First-principles data

We ran rev-vdW-DF2 on the (111) surface of IrSi in Pnma (outer planes as cut: Ir/Ir/Si/Ir at depths of 0.0/0.2/1.1/1.3 Å, axes: 5.6 × 3.3 × 6.3 Å) (remark: not checked against measurements) and found that its specific surface energy (at mid-range chemical potentials) is 2.4 J m⁻², its specific surface energy (Si-poor limit) is 2.3 J m⁻² and its specific surface energy (Si-rich limit) is 2.5 J m⁻². When a substrate-free ZrO₂ film with a thickness of 5 cation layers, cut parallel to the (111) plane of the polar Pca21 crystal (polar axis along c, 4 H₂O adsorbed on each surface and 1 H⁺ transferred from the positive to the negative surface per 46 Å² cell) is calculated with LDA on r2SCAN+rVV10 geometries (remark: not checked against measurements), the specific surface energy (mean of both faces, relative to the crystal and free H2O at 0 K) is -0.7 J m⁻², the ΔE vs. bulk m-phase (P21/c) and free H₂O at 0 K is -169.0 meV per cation, the polymorph energy of the bulk from which the slab was cut, measured from the monoclinic (P21/c) bulk is 40.1 meV per cation and the cumulative H₂O adsorption energy per cell on the initially bare film (negative if energetically favoured) is -12.945 eV. We ran one-shot HSE06 on r2SCAN+rVV10 orbitals and geometries on a free-standing (110) film of 8 cation layers cut from polar orthorhombic (Pca21) Hf0.5Zr0.5O2 (polar axis c, Hf and Zr in alternate planes, with 3 H2O taken up on each face per 37 Å² cell) (remark: the same calculation in r2SCAN+rVV10 missed its lab check) and found that its specific surface energy (mean of both faces, relative to the crystal and free H2O at 0 K) is -0.3 J m⁻² and its binding energy per adsorbed H₂O relative to the pristine film (negative for favorable binding) is -1.424 eV. We ran r2SCAN+rVV10 on a free-standing (101) film of 8 cation layers cut from non-polar orthorhombic (Pbcn) HfO2 (indexed on a 4.9 × 5.7 × 5.2 Å cell, bare) (remark: not checked against measurements) and found that its specific surface energy (mean of both faces) is 1.9 J m⁻², its relative energy ΔE referenced to monoclinic P21/c bulk is 735.5 meV per cation, its polymorph energy of the bulk from which the slab was cut, measured from the monoclinic (P21/c) bulk is 120.4 meV per cation and its abs(E_vac(top face) − E_vac(bottom face)) is 0.00 eV.